Simulation summary

With rev-vdW-DF2, we obtain for SiHCl3 adsorbed on the Si-terminated NbSi2(10-12) surface pre-covered by 5.2 I nm⁻² (periodic surface cell of 1.53 square nanometres) (remark: the surface itself rearranges) a Bader net charge Q_ads of -0.05 e, an adsorption-induced work function shift Δφ of 0.08 eV and an ω_max of the adsorbate (harmonic) of 2213 cm⁻¹.

Calculations on Ta(NMe2)5 adsorbed on hydroxylated monoclinic HfO2(001), with 7.6 bridging OH per nm² (intact molecule, surface coverage 0.95 nm^-2) with r2SCAN+rVV10 yield a sum of the net atomic Bader charges over the adsorbate of 0.02 e and a ΔE_vac on adsorption of -0.50 eV.

With r2SCAN+rVV10, we obtain for Ta(NMe2)5 adsorbed on bare Ti(0001) (coverage 0.84 per nm², intact) (remark: partly dissociated, with a bond stretched by over 18%; may include a change of the slab's magnetic state; the slab's magnetism is unchecked; the slab's magnetism is probably much exaggerated; at best metastable, as a reacted form is lower in r2SCAN+rVV10; some Bader basins are ill defined) a sum of the net atomic Bader charges over the adsorbate of -2.02 e.

Calculations on CCHCHCO adsorbed on Ir(100) with rev-vdW-DF2 yield a Bader net charge Q_ads of -0.64 e, a work function change upon adsorption at one adsorbate per 1.19 nm² of -0.55 eV and an ω_max of the adsorbate (harmonic) of 3100 cm⁻¹.

Calculations on hydroxylated anatase TiO2(001) (4.7 terminal OH per nm²) with adsorbed CF3 (intact molecule, surface coverage 0.78 nm^-2) with r2SCAN+rVV10 (remark: a self-trapped state could be lower; the gap nearly closes, so it's sensitive to the cell and method; the real surface's reconstruction is left out; at best metastable, as a reacted form is lower in r2SCAN+rVV10; a bond of the surface opens) yield a sum of the net atomic Bader charges over the adsorbate of 0.54 e, a ΔE_vac on adsorption of -0.26 eV and an adsorbate magnetic moment, Hirshfeld spin analysis, magnitude of 0.00 Bohr magnetons.

With rev-vdW-DF2, we obtain for Si3H8 on Si-precovered (15.6 nm⁻²), Si-terminated NiSi2(111) (periodic surface cell of 1.15 square nanometres) a Bader net charge Q_ads of -0.06 e, an adsorption-induced work function shift Δφ of -0.11 eV and an ω_max of the adsorbate (harmonic) of 2146 cm⁻¹.

Calculations on MoBr3 adsorbed on Si-terminated Mo3Si(110) precovered with 17.7 Si per nm² (1.35 nm² cell) with rev-vdW-DF2 (remark: the surface itself rearranges; an adsorbed state may be short-lived; the search may have missed a lower arrangement of the layer) yield a Bader net charge Q_ads of -0.96 e, an adsorption-induced work function shift Δφ of 0.60 eV and an ω_max of the adsorbate (harmonic) of 250 cm⁻¹.

Calculations on Si2H6 adsorbed on (112)-oriented, Si-terminated tetragonal MoSi2 after prior adsorption of 5.6 I atoms/nm² (periodic surface cell of 1.24 square nanometres) with rev-vdW-DF2 (remark: the surface itself rearranges; the search may have missed a lower arrangement of the layer) yield a Bader net charge Q_ads of -0.03 e, an adsorption-induced work function shift Δφ of 0.02 eV and an ω_max of the adsorbate (harmonic) of 2163 cm⁻¹.

Calculations on Cl(ads) on Ru(0001) predosed with Zn to 15.7 atoms per nm² (periodic surface cell of 1.02 square nanometres) with rev-vdW-DF2 yield a Bader net charge Q_ads of -0.58 e, an adsorption-induced work function shift Δφ of 0.09 eV and an ω_max of the adsorbate (harmonic) of 196 cm⁻¹.

Calculations on MoO2Cl2 on Ge(100)-(2×1) where every dimer carries one SH on one atom and one H on the other, the SH always on the same side of the row (intact molecule, surface coverage 0.78 nm^-2) with r2SCAN+rVV10 yield a sum of the net atomic Bader charges over the adsorbate of -0.22 e and a ΔE_vac on adsorption of 0.33 eV.

With rev-vdW-DF2, we obtain for SiF3 adsorbed on Si-terminated PtSi(011) (axes b < a < c) precovered with 10.1 Si per nm² (periodic surface cell of 1.58 square nanometres) a Bader net charge Q_ads of -0.32 e, an adsorption-induced work function shift Δφ of 0.29 eV and an ω_max of the adsorbate (harmonic) of 900 cm⁻¹.

Calculations on CCO adsorbed on Mo(321) precovered with 18.9 O per nm² (1.11 nm² cell) with rev-vdW-DF2 (remark: the surface itself rearranges; the layer rearranges into a lower form than its reference; an adsorbed state may be short-lived; may include a further rebuilding of the surface) yield a Bader net charge Q_ads of -0.66 e, an adsorption-induced work function shift Δφ of -0.09 eV and an ω_max of the adsorbate (harmonic) of 2075 cm⁻¹.

Calculations on Zr(N(CH3)2) adsorbed on Al-terminated D023-ZrAl3(110) with rev-vdW-DF2 yield a Bader net charge Q_ads of 0.74 e, a work function change upon adsorption at one adsorbate per 1.47 nm² of -0.30 eV and an ω_max of the adsorbate (harmonic) of 3002 cm⁻¹.

Calculations on AlH(CH3) surface species on a NiAl(100) slab with aluminum termination with rev-vdW-DF2 yield a Bader net charge Q_ads of -0.46 e, a work function change upon adsorption at one adsorbate per 1.0 nm² of 0.12 eV and an ω_max of the adsorbate (harmonic) of 3016 cm⁻¹.

Calculations on atomic H adsorbed on Si-terminated TaSi2(10-12) precovered with 19.6 F per nm² (1.53 nm² cell) with rev-vdW-DF2 (remark: the surface itself rearranges; the layer rearranges into a lower form than its reference; an adsorbed state may be short-lived; the layer has a lower arrangement that the search missed; may include a further rebuilding of the surface) yield a Bader net charge Q_ads of -0.56 e, an adsorption-induced work function shift Δφ of -0.08 eV and an ω_max of the adsorbate (harmonic) of 1673 cm⁻¹.

Calculations on Hf(NMe2)4 adsorbed on GaN(0001), with H on three in four of the top Ga atoms (intact molecule, surface coverage 0.95 nm^-2) with r2SCAN+rVV10 (remark: the slab has an unscreened polarization field; a bond of the surface opens) yield a sum of the net atomic Bader charges over the adsorbate of 0.19 e and a ΔE_vac on adsorption of -1.90 eV.